DFT results

When a Zn-on-Si substitution in β-silicon nitride (neutral, 2 unpaired electrons, 1e20 defects/cm³) is calculated with HSE06 (partly with r2SCAN force constants) + T-matrix and Boltzmann transport (remark: the same calculation in r2SCAN missed its lab check; leaves out scattering by the defect's spin or reorientation; this method makes the pure crystal's conductivity far too high; the force constants are rough), the ⟨τph-def⁻¹⟩ at 2 THz (IFC perturbation only) is 2.2 ns⁻¹, the ⟨τph-def⁻¹⟩ at 3 THz (IFC perturbation only) is 28 ns⁻¹, the ⟨τph-def⁻¹⟩ at 4 THz (IFC perturbation only) is 44 ns⁻¹, the ⟨τph-def⁻¹⟩ at 6 THz (IFC perturbation only) is 270 ns⁻¹, the ⟨τph-def⁻¹⟩ at 8 THz (IFC perturbation only) is 200 ns⁻¹ and the ⟨τph-def⁻¹⟩ at 12 THz (IFC perturbation only) is 160 ns⁻¹.
When interstitial C in wurtzite ZnO in P63mc (charge +1, 1 unpaired electron, no free-carrier scattering, 1e20 defects/cm³) is calculated with r2SCAN + T-matrix and Boltzmann transport (remark: this method missed its lab check on dopants that give free carriers; the defect's scattering is probably a little low; leaves out scattering by the defect's spin or reorientation; rough, as an atom is too loosely held to be harmonic), the ⟨τph-def⁻¹⟩ at 1.5 THz (IFC perturbation only) is 5.4 ns⁻¹, the ⟨τph-def⁻¹⟩ at 2 THz (IFC perturbation only) is 52 ns⁻¹, the ⟨τph-def⁻¹⟩ at 3 THz (IFC perturbation only) is 69 ns⁻¹ and the ⟨τph-def⁻¹⟩ at 4 THz (IFC perturbation only) is 64 ns⁻¹.
We ran HSE06 (partly with r2SCAN force constants) + T-matrix and Boltzmann transport on Ca on Zn's site in ZnInGaO4 in R3m (ordered model, neutral, 1e20 defects/cm³) (remark: the same calculation in r2SCAN missed its lab check; the real, disordered material conducts heat much less well) and found that its ⟨τph-def⁻¹⟩ at 0.5 THz (IFC perturbation only) is 0.028 ns⁻¹, its ⟨τph-def⁻¹⟩ at 1 THz (IFC perturbation only) is 0.45 ns⁻¹ and its ⟨τph-def⁻¹⟩ at 1.5 THz (IFC perturbation only) is 4.0 ns⁻¹.